Computed values

* the gas-phase dissociative electron attachment e⁻ + MoO2EtCl → Mo(O)EtCl + O⁻: PBE0-D3(BJ)//ωB97X-D3(BJ) (remark: not checked against measurements; a ground state's spin is unsure) thermochemical onset at 0 K 4.98 eV
* the reaction CH3NC* → CH3N* + C* on Si-terminated C49-TiSi2(021) (axes a < c < b): rev-vdW-DF2 (remark: not checked against measurements) ΔEr (each adsorbed species calculated separately) -1.12 eV